{"compound": "Cu3AsS4", "space_group": "Pmn21", "system": "Fe substituting for As, 1 in 4", "method": "HSE06", "density of states within about 0.4 eV of the Fermi level [states/eV per atom]": 0.250, "spin polarisation near the Fermi level [%]": 47.35, "net spin moment of the cell [μB]": 3.007, "largest spin moment on one atom [μB]": 3.702}
{"compound": "orthorhombic NiIr3Si2", "space_group": "No. 26", "system": "germanium atom occupying a silicon lattice site (next to 9 Ir and 1 Ni), 1 of 8 replaced", "method": "PBEsol", "density of states within about 0.4 eV of the Fermi level [states/eV per atom]": 0.583}
{"compound": "trigonal In3AgAuPdY3", "space_group": "No. 143", "system": "neutral interstitial nitrogen, 27-atom simulation cell", "method": "rev-vdW-DF2", "density of states within about 0.4 eV of the Fermi level [states/eV per atom]": 0.441}
{"compound": "Ag2CuSiS4", "space_group": "I-4", "system": "Sb substituting for Si, 1 in 4", "method": "PBEsol", "density of states within about 0.4 eV of the Fermi level [states/eV per atom]": 0.506}
{"compound": "orthorhombic AlPd2La5", "space_group": "No. 69", "system": "germanium atom occupying an aluminum lattice site, 1 of 4 replaced", "method": "HSE06", "density of states within about 0.4 eV of the Fermi level [states/eV per atom]": 0.850}
{"compound": "tetragonal NiPt2Cr", "space_group": "No. 119", "system": "silver atom occupying a nickel lattice site, 1 of 8 replaced", "method": "N12", "density of states within about 0.4 eV of the Fermi level [states/eV per atom]": 1.181, "net spin moment of the cell [μB]": 0.000, "largest spin moment on one atom [μB]": 2.275}
{"compound": "tetragonal Ta4N5", "space_group": "No. 87", "system": "antimony atom occupying a tantalum lattice site, 6.25% Sb-doped", "method": "r2SCAN", "density of states within about 0.4 eV of the Fermi level [states/eV per atom]": 0.186}
{"compound": "A15 wolfram", "system": "palladium at a substitutional site (12-fold site), 1 of 32 replaced", "method": "HISS", "density of states within about 0.4 eV of the Fermi level [states/eV per atom]": 0.305}